First-principles data

1. clean W(110), reaction Mo(MeCp)(CO)2(NO) → O* + C8H7MoNO2* (Mo(MeCp)(CO)2(NO) = dicarbonyl(methylcyclopentadienyl)(nitrosyl)molybdenum) at a full inhibitor layer of aniline (bound by aniline → C6H6N* + ½ H2; 2.0 per nm²), less one molecule per cell,, surface cell area 1.48 nm²: r2SCAN+rVV10 reacting N–O bond distance at the saddle point 1.66 Å, reacting N–W bond distance at the saddle point 2.10 Å, reacting O–W bond distance at the saddle point 3.36 Å
2. clean Mo(110), reaction Mo(MeCp)(CO)2(NO) → O* + C8H7MoNO2* (Mo(MeCp)(CO)2(NO) = dicarbonyl(methylcyclopentadienyl)(nitrosyl)molybdenum) at a full inhibitor layer of (dimethylamino)trimethylsilane (bound by SiMe3(NMe2) → SiC5H14N* + ½ H2; 2.0 per nm²), less one molecule per cell,, surface cell area 1.54 nm²: r2SCAN+rVV10 (remark: an unconfirmed saddle) reacting N–O bond distance at the saddle point 1.64 Å, reacting N–Mo bond distance at the saddle point 2.02 Å, reacting O–Mo bond distance at the saddle point 2.78 Å